compound, symmetry, functional, remark, energy of formation [eV/atom]
Ag2CoSiTe4, I-4, HSE06, not the ground state, -0.27
Ag2HgSiS3Te, Cm, HSE06, -, -0.35
Nb-Ag compound NbAg5, "P4/mmm, no. 123", MACE-MPA-0 (machine-learned potential), -, 0.09
C7H5N3O6, P-1, r²SCAN+D3(BJ), doubtful: the cell isn't fully relaxed, -0.12
magnesium copper tin telluride MgCu2SnTe4, "Amm2, no. 38", PBEsol, -, -0.24
Pd-Ag-Al compound Pd6AgAl2, "Fmmm, no. 69", MS-B86bl, doubtful: it includes the strain energy of another functional's geometry, -0.57
Rh3Zn2Bi, P-3m1, rSCAN, doubtful: it includes the strain energy of another functional's geometry, -0.27
Y2Re2CSi2, "C2/m, no. 12", r²SCAN, -, -0.72